* tBuOH adsorbed on hydroxylated monoclinic ZrO2(-111), with 4.5 bridging OH per nm², associative (non-dissociative) adsorption at 0.75 nm⁻²: r²SCAN+rVV10 (remark: a bond of the surface opens) shortest bond from adsorbate O to surface Zr 2.29 Å, shortest hydrogen bond (O-H···O, from the adsorbate's H to the acceptor) 1.56 Å, largest change in O-H bond length on adsorption 0.058 Å, largest change in C-O bond length on adsorption 0.018 Å